DFT results

Within optB88-vdW on rev-vdW-DF2 geometries, an ordered monolayer of the thiol C11H22S (R-SH → RS* + ½ H2, R = undec-10-enyl) on clean copper (100) surface (5.26 molecules per nm², 2 per cell) (remark: not checked against measurements; without the metal adatoms that real thiolates bind) is found to have a reaction energy per molecule relative to the uncoated surface and gas-phase molecules (negative = favorable) of -2.56 eV. Within ωB97M-V/SMD//B3LYP-D4, the second intermediate in the aqueous cleavage of the Si-Sb bond of Si(OH)3-SbH2 (a cluster model of antimony-doped silicon) by HF2⁻ (3 further explicit waters, etchant at 1 mol/L, associative path; at this point: with the bond broken and a new group on the center) is found to have an IAO atomic charge at the Si centre of 2.00 e, a net atomic charge of the leaving Sb from IAO population analysis of -0.55 e and a WBI of the newly formed Si–F bond of 0.62. An O atom (bonded to 1 In and 3 Zn; 2.72 Å from the defect) at an O vacancy holding two H (charge +2; as one H on metal and a hydroxyl; the missing O was bonded to 4 In; nearest metals In at 2.2 Å, In at 2.2 Å, In at 2.5 Å, Zn at 3.0 Å and In at 3.1 Å) in amorphous indium gallium zinc oxide with an atomic ratio of In:Ga:Zn = 2:1:3 was studied in r2SCAN (remark: such values missed their lab check; a learned potential made the glass; includes a lasting rearrangement of the glass), where its ¹⁷O C_Q equals -1.91 MHz and its asymmetry η_Q of the quadrupole coupling tensor equals 0.53. hydrolytic Si–N scission mediated by aqueous H₃PO₄ in a Si(NH₂)₃-NHSiH₃ cluster representing silicon nitride (3 further explicit waters, etchant at 1 mol/L, associative path) was studied in ωB97M-V/SMD//B3LYP-D4 (remark: this method missed its lab check; probably overstates the barrier, as another protonated group would leave first; a lower path may exist; ωB97M-V's Si-N barriers are far below those from measured etch rates), where its free energy of activation ΔG_act (25 °C, max. rise from reactants or any prior minimum) equals 35.9 kJ/mol and its lg(k/s⁻¹) per bond from Eyring theory at 25 °C and c(etchant) = 1 mol/L equals 6.5.